DFT results

Ag3SbSe3 [R3c] by DFT-HSE06 → conduction-band effective mass 0.37 mₑ